Calculated properties

r2SCAN+rVV10 gives Ag3Sn4Se8 (space group C2/m, No. 12) a resistivity times mean free path along worst axis of 24.0 ×10⁻¹⁶ Ω m².
r²SCAN gives MgAlBO4 (space group Pnma) a mean Bader basin volume (Mg) of 4.7 Å³, a mean Bader basin volume (Al) of 3.1 Å³, a mean Bader basin volume (B) of 1.2 Å³ and a mean Bader basin volume (O) of 12.9 Å³.
r²SCAN gives Y3Al2Sn2 (space group Immm, No. 71) a mean interband ε2 from 800 to 2500 nm of 16.
r²SCAN gives Y3Zn8Ga3 (space group Immm, No. 71) an electrons per atom (filled shells, Ga 4p) of 2.8 and a band centre from the Fermi level (filled shells, Ga 4p) of -3.13 eV.
r²SCAN predicts that Sc2RuSi2 (space group C2/m, No. 12) has a shear modulus of 75.8 GPa, a Young's modulus of 190 GPa, a Poisson ratio of 0.25, a density of 4.79 g/cm³, a hydrostatic bulk modulus of 129 GPa and a universal anisotropy index of 0.17.
r2SCAN+U predicts that Li4MnSiO6 (space group C2, No. 5) has a mean Bader basin volume (Li) of 2.8 Å³, a mean Bader basin volume (Mn) of 6.5 Å³, a mean Bader basin volume (Si) of 2.5 Å³ and a mean Bader basin volume (O) of 12.4 Å³.
HSE06 gives LaGaBr4 (space group C2/m, No. 12) a computed least direct gap of 3.33 eV and a computed band gap with spin-orbit coupling of 3.18 eV.
r²SCAN predicts that Ni5Rh2Ir (space group I4/mmm) has a magnetic moment of 0.80 μB per atom.
HSE06 gives K2B6H6 (space group Fm-3m, No. 225) a computed band gap of 6.02 eV.
r2SCAN+rVV10 gives Bi3GaS6 (space group Cmc2_1, No. 36) an elastic constant (C44) of 18.5 GPa, an elastic constant (C55) of 18.0 GPa and an elastic constant (C66) of 15.3 GPa.
r2SCAN+rVV10 predicts that C18H17ClO2S (space group P-1) has a volume of 9.6 Å³ per atom.
HSE06 gives K2NpSnSe4 (space group P2/m) a computed least direct gap of 1.10 eV.
HSE06 gives CuMgGeO4 (space group Imma, No. 74) a computed band gap of 3.73 eV.
r2SCAN+U predicts that CsV2WO8 (space group P-3m1, No. 164) has a magnetic moment of 0.08 μB per atom.
r²SCAN predicts that Ba6Cd2In (space group Fmmm, No. 69) has a mean Bader charge (Ba) of 0.82 e, a mean Bader charge (Cd) of -1.56 e and a mean Bader charge (In) of -1.80 e.
HSE06 gives Na5Os3O12 (space group P31m) a computed gap of one spin of 1.99 eV.
r²SCAN gives Na4CdU3N8 (space group R-3m, No. 166) a mean Bader basin volume (Na) of 8.9 Å³, a mean Bader basin volume (Cd) of 16.6 Å³, a mean Bader basin volume (U) of 15.6 Å³ and a mean Bader basin volume (N) of 16.5 Å³.
r2SCAN+rVV10 predicts that GaAl2Sb3 (space group Cc, No. 9) has an electrons per atom (filled shells, Ga 4s) of 1.1, a band centre from the valence band top (filled shells, Ga 4s) of -6.83 eV, an electrons per atom (filled shells, Ga 4p) of 2.0, an electrons per atom (filled shells, Al 3p) of 1.9, an electrons per atom (filled shells, Sb 5s) of 1.4 and a band centre from the valence band top (filled shells, Sb 5s) of -9.53 eV.
r²SCAN predicts that Sr2NiHfS5 (space group Cmc2_1, No. 36) has an elastic constant (C11) of 134 GPa, an elastic constant (C12) of 30.3 GPa, an elastic constant (C13) of 30.5 GPa, an elastic constant (C22) of 75.1 GPa, an elastic constant (C23) of 38.6 GPa and an elastic constant (C33) of 67.8 GPa.
r²SCAN predicts that CsLiHfS3 (space group Cmcm, No. 63) has a computed least direct gap of 2.12 eV and a computed band gap with spin-orbit coupling of 1.91 eV.
r2SCAN shifted to the HSE06 gap predicts that Cd2TiO4 (space group Fd-3m, No. 227) has a refractive index at long wavelengths of 2.06, an electronic permittivity of 4.24, a refractive index at 589 nm of 2.11, a Abbe number of 30, an onset of direct absorption at 1 per μm of 4.94 eV and a computed onset above band gap of 1.01 eV.
r2SCAN+rVV10 predicts that ordered Hg0.25Cd0.75S (space group Pmn2_1, No. 31) has an elastic constant (C44) of 13.1 GPa, an elastic constant (C55) of 13.0 GPa and an elastic constant (C66) of 14.3 GPa.
r²SCAN gives La3Ru2B2N3 (space group I4/mmm, No. 139) a quadrupole coupling size (B) of 1.38 MHz and a highest NQR line (B) of 0.692 MHz.
r²SCAN gives Ta5Nb5Ir2 (space group C2/m) a plasma frequency of 4.13 eV, a rms Fermi velocity of 4.80 ×10⁵ m/s, a resistivity times mean free path of 14.7 ×10⁻¹⁶ Ω m², a lowest plasma frequency of 3.97 eV, a highest plasma frequency of 4.40 eV and a resistivity times mean free path along best axis of 13.0 ×10⁻¹⁶ Ω m².
r2SCAN+rVV10 predicts that NaLa2InSe4 (space group P2/m, No. 10) has a hole mass (at 18° from the normal to the ab plane) of 0.26 m_e, a hole mass (along b) of 0.34 m_e and a hole mass (at 18° from a) of 0.45 m_e.
r²SCAN gives Ag3Au4Al2 (space group C2/m, No. 12) a formation energy of -0.18 eV per atom.
r²SCAN gives La2YPd4Sn3 (space group P-4m2, No. 115) a nearest neighbours (Pd–Sn) of 2.60 Å, a nearest neighbours (Y–Pd) of 2.80 Å and a nearest neighbours (La–Pd) of 3.38 Å.
r2SCAN+rVV10 gives K3CeBi2S6 (space group C2/m, No. 12) a magnetisation of 0.036 T.
r2SCAN+rVV10 gives Ag2ICl6 (space group C2/c, No. 15) a mean Bader basin volume (Ag) of 17.9 Å³, a mean Bader basin volume (I) of 30.7 Å³ and a mean Bader basin volume (Cl) of 29.0 Å³.
r²SCAN gives Rb2CuCl2F2 (space group Immm, No. 71) a volume of 21.8 Å³ per atom.
r²SCAN gives Ba2Ag2Ga (space group C2/m, No. 12) a bulk over shear modulus of 2.72, a longitudinal sound speed of 2.71 km/s, a transverse sound speed of 1.35 km/s, a mean sound speed of 1.51 km/s, a Debye temperature of 141 K and a minimum lattice thermal conductivity of 0.30 W/(m K).
r²SCAN predicts that Ti5WC5 (space group C2/m, No. 12) has a unscreened plasma energy of free electrons of 3.76 eV, a least unscreened plasma energy over polarisations of 3.35 eV, a lowest plasmon of 22.84 eV, a plasmonic quality −ε1/ε2 at 633 nm of 0.03, a sunlight absorbed by an opaque piece of 46 % and a daylight through a 10 nm film of 30 %.